Simulation summary

(100)-oriented Cs<sub>2</sub>Sb surface (#62), slab thickness = 16.0 Å; r2SCAN+D3(BJ)-ATM; electron affinity χ 1.07 eV
SbTeCl, neutral Te-on-Cl antisite defect in a sheet, 36-atom host supercell; HSE06+D3(BJ) (remark: doubtful); electron affinity χ 5.22 eV